DFT results

Crystal & Space group & Case & Method & E$_{ads}$(O) from BEEF-vdW [eV] \\
\hline
Hg$_2$Hf$_2$Zr$_2$N$_3$ & P-3m1 & (0001) facet, slab: large & BEEF-vdW, on RPBE's structures & 1.74 \\
Nb$_2$N$_3$ & Pnma & (100) facet, slab: large & BEEF-vdW, on RPBE's structures & 0.50 \\
Hf$_2$Zr$_2$Tl$_2$C$_3$ & P-3m1 & (0001) facet, slab: large & BEEF-vdW, on RPBE's structures & 1.25 \\
Hf$_3$Zr$_2$Hg$_2$C$_2$N$_2$ & R-3m & (0001) facet, slab: large & BEEF-vdW, on RPBE's structures & 1.58 \\